AgScO₂ (P3m1, no. 156) by DFT-r2SCAN (remark: without LO-TO splitting) -> top zone-centre optical mode 731 cm⁻¹
SnCSi2O8 (Imm2) by MACE-MPA-0+D3(BJ) (machine-learned potential) -> average volume per atom 10.4 Å³ per atom
CoIrSi₄ (P4/mmm, no. 123) by MACE-MPA-0 (machine-learned potential) -> average volume per atom 14.2 Å³ per atom
ZrCo₃B₂ (P6/mmm, no. 191), lattice fixed to that of GdCo₃B₂ by DFT-PBEsol -> average nearest-neighbor distance 2.198 angstrom, ⟨d_NN⟩ (Zr site, 20-fold coordination) 2.895 angstrom
HfGeSi₂O₈ (I4̄m2, no. 119) by LAK -> harmonic average of the effective mass of holes over crystal directions 1.920 m₀
NbOCl₃ (P4̄2₁m, no. 113), +2.4% [100] uniaxial strain by r²SCAN+D3(BJ) -> calculated E_g^dir 3.245 eV
MgPdZn (Imma, no. 74) by SevenNet-l3i5 (machine-learned potential) -> bulk modulus B 103 GPa
Ga₂TeS (Fmmm, no. 69), at 4 GPa by PET-OMat-S (machine-learned potential) -> average volume per atom 22.9 Å³ per atom
MgZnO₂ (Pmmn, no. 59) by DFT-PBE -> static relative permittivity 17.7
Cd₄As₂S (P3m1, no. 156), (0001) plane strained biaxially by -3% by MACE-MPA-0 (machine-learned potential) -> average volume per atom 29.3 Å³ per atom
Ru (P6₃/mmc, no. 194) by vdW-DF-cx (remark: doubtful) -> density of electronic states g(E) within roughly 0.2 eV on either side of the Fermi level 1.053 states/eV per atom
HfZrSnTe₆ (P3m1, no. 156) by PBE+D3(BJ) -> calculated density 7.202 g/cm3, average nearest-neighbor distance 2.904 angstrom, lattice parameter a 3.958 angstrom, c-axis length 19.61 angstrom, ⟨d_NN⟩ (Te site, 3-fold coordination) 2.904 angstrom